KGaSe3 (P1)
functional: r2SCAN+rVV10
K 3p electron count per atom (filled states): 6.0
K 3p-band center vs. VBM (occupied states): -13.57 eV
Ga 4s electron count per atom (filled states): 1.0
Ga 4s-band center vs. VBM (occupied states): -6.99 eV
Ga 4p electron count per atom (filled states): 1.8
Se 4p electron count per atom (filled states): 4.5

CaCuBN (P4/nmm)
functional: r²SCAN
remark: metallic, and in good metals electrons carry most of the heat
bulk/shear modulus ratio: 1.69
v_l: 7.00 km s⁻¹
transverse elastic wave velocity v_t: 4.02 km s⁻¹
v_m: 4.47 km s⁻¹
θ_Debye: 578 K
minimum lattice thermal conductivity: 1.6 W m⁻¹ K⁻¹

MgIr2Ge2 (P4/nmm)
functional: r²SCAN
cell volume per atom: 17 Å3/atom

Al(HPO4)(H2PO4)·4H2O (P21)
functional: r2SCAN+rVV10
hole density-of-states effective mass: 17 m_0
valence band effective density of states N_v at room temperature: 1.8e+21 per cm³
valence-band separation E_v1 − E_v2: 0.00 eV